| crystal | space group | system | method | mean outward shift of the defect site's first shell of neighbours [Å] | largest shift of a host atom [Å] |
|---|---|---|---|---|---|
| TaSiC2 | R3m | V_Si (q = 0), calculated in a cell of 28 atoms | PBEsol | 0.342 | 0.394 |
| CoCu2Al | R-3m | V_Cu (q = 0), calculated in a cell of 36 atoms | PBEsol | -0.025 | 0.045 |
| ordered Cd0.6Hg0.4S0.6Se0.4 | R3m | V_Se (q = 0) (next to 4 Cd), calculated in a cell of 40 atoms | r²SCAN | -0.301 | 0.755 |
| alpha-trisilicon tetranitride | P31c | V_N (q = 0) (site 1 of 4), calculated in a cell of 28 atoms | PBE | -0.047 | 0.194 |
| ordered Si0.5Ge2.5N4 | Cc | Si_Ge (q = 0) (site 1 of 5), calculated in a cell of 28 atoms | PBEsol | -0.083 | 0.106 |
| Ti4Nb3Al9 | P4/mmm | V_Nb (q = 0) (site 2 of 2), calculated in a cell of 32 atoms | r²SCAN | -0.035 | 0.073 |
| orthorhombic tridymite (SiO2) | C2221 | neutral Si vacancy, 36-atom cell | PBE | -0.162 | 0.868 |
| WNbS2Se2 | P3m1 | V_Se (q = 0) (next to 3 Nb), calculated in a cell of 24 atoms | PBE+D3(BJ) | 0.129 | 0.297 |
| CaZnBiF | P4/nmm | Ca_Zn (q = 0), calculated in a cell of 32 atoms | r²SCAN | 0.110 | 0.147 |
| pyrite-type silicon diphosphide | Pa-3 | V_Si (q = 0), calculated in a cell of 24 atoms | r²SCAN | -0.054 | 0.063 |
| MgZnO2 | P-4m2 | neutral Zn vacancy, 32-atom cell | LDA | 0.236 | 0.240 |
| Si4Ge3Sn | P1 | neutral Si vacancy (next to 1 Ge, 1 Si and 2 Sn), 32-atom cell | PBE | -0.305 | 0.483 |
| stannite copper cadmium germanium selenide | I-42m | Ge_Cu (q = 0), calculated in a cell of 32 atoms | r²SCAN | 0.253 | 0.260 |
| MgZnAl4O8 | F-43m | neutral Zn-on-Al antisite, 28-atom cell | PBEsol | 0.107 | 0.125 |
| ZrSnTe4 | P2/m | Sn_Te (q = 0) (next to 2 Sn and 1 Zr), calculated in a cell of 24 atoms | PBE+D3(BJ) | 0.096 | 0.532 |
| ordered InAs0.25Sb0.75 | P-4m2 | V_Sb (q = 0) (site 1 of 2), calculated in a cell of 32 atoms | PBE | -0.052 | 0.720 |
| PtSeS | P3m1 | S_Se (q = 0) (site 2 of 3), calculated in a cell of 36 atoms | r²SCAN+D3(BJ) | -0.031 | 0.075 |
| AlCu | P21/m | Al_Cu (q = 0) (12-fold site), calculated in a cell of 32 atoms | PBEsol | 0.030 | 0.179 |
| ordered Cu3Sn0.5Ge0.5 | Pmm2 | Sn_Ge (q = 0), calculated in a cell of 32 atoms | PBEsol | 0.063 | 0.077 |
| ScIn2GaO6 | R3 | neutral Sc vacancy, 40-atom cell | PBE | 0.205 | 0.373 |
| Co2NiSi6 | C2/m | V_Co (q = 0), calculated in a cell of 36 atoms | r²SCAN | -0.043 | 0.088 |
| Nb2MoSi6 | C222 | neutral Si vacancy (next to 3 Mo, 2 Nb and 9 Si), 36-atom cell | r²SCAN | -0.044 | 0.183 |
| W4Se5Te3 | P3m1 | neutral Se-on-W antisite (site 4 of 4), 36-atom cell | PBE+D3(BJ) | 0.179 | 0.336 |
| Sc2GaAlN4 | I-4 | neutral Ga-on-Al antisite, 32-atom cell | PBEsol | 0.051 | 0.052 |
| spinel trigermanium tetranitride | - | V_Ge (q = 0) (6-fold site), calculated in a cell of 28 atoms | PBE | 0.130 | 0.134 |
| Cd2PCl | R3m | V_Cl (q = 0), calculated in a cell of 28 atoms | PBEsol | -0.579 | 0.842 |
| NaPdPSe4 | Fmmm | P_Pd (q = 0), calculated in a cell of 28 atoms | PBEsol | 0.010 | 0.095 |
| ordered Sc0.5Ga0.5N | R-3m | V_Ga (q = 0), calculated in a cell of 28 atoms | PBEsol | 0.145 | 0.151 |
| Ge11Si | P3m1 | neutral Si-on-Ge antisite (site 8 of 11), 48-atom cell | PBE | -0.042 | 0.054 |
| Cu7Zn | P2/m | V_Zn (q = 0), calculated in a cell of 32 atoms | PBEsol | -0.039 | 0.141 |
| TiNbRu4Al2 | R-3m | Ru_Al (q = 0), calculated in a cell of 32 atoms | PBEsol | -0.007 | 0.027 |
| TaN | P63/mmc | neutral N vacancy, 36-atom cell | r²SCAN | -0.009 | 0.043 |